DFT results

| Formula | Case | Method | Remark | Result |
|---|---|---|---|---|
| a free-standing (110) film of 3 cation layers cut from polar orthorhombic (Pca21) Hf0.5Zr0.5O2 | polar axis c, Hf and Zr in alternate planes, bare | HSE06 on r2SCAN+rVV10 geometries | not checked against measurements; it may have no barrier to the lower form; only metastable; the k-mesh can miss a band edge | ionisation potential referenced to the higher of the two faces' vacuum levels 5.83 eV; IP (surface with the lower vacuum level) 5.80 eV; electron affinity χ on the side with the higher vacuum level 1.63 eV; electron affinity (EA) on the lower-vacuum-level side 1.60 eV; calculated band gap E$_{g}$ (counting any surface states) 4.20 eV |
| free-standing HfO$_{2}$ slab (parent phase: monoclinic P21/c, orientation: (001), cation layers: 8) | no adsorbates | HSE06 on r2SCAN+rVV10 geometries | this method missed its lab check; the k-mesh can miss a band edge | average bulk-referenced IP of the two surfaces 8.47 eV |
| isolated slab with 6 metal-atom layers built from bulk ferroelectric Pca21 ZrO$_{2}$ in the (010) orientation | c as the polar axis, uptake of 1 H$_{2}$O per surface in a 27 Å² cell | r2SCAN+rVV10 | not checked against measurements; sensitive to the arrangement of H; the k-mesh can miss a band edge | ionisation potential averaged over the two faces 6.84 eV; average electron affinity (EA) of the top and bottom surfaces 2.46 eV; calculated band gap E$_{g}$ (counting any surface states) 4.38 eV |